- C9H14AgN5S3 (space group P6_3/m, hexagonal): r2SCAN+rVV10 average phonon frequency of the Ag atoms 54 cm⁻¹, average phonon frequency of the C atoms 806 cm⁻¹, average phonon frequency of the N atoms 653 cm⁻¹, average phonon frequency of the H atoms 1752 cm⁻¹, average phonon frequency of the S atoms 225 cm⁻¹
- Cs3ZnBr5 (space group I4/mcm, tetragonal): r2SCAN+rVV10 average phonon frequency of the Cs atoms 54 cm⁻¹, average phonon frequency of the Zn atoms 155 cm⁻¹, average phonon frequency of the Br atoms 86 cm⁻¹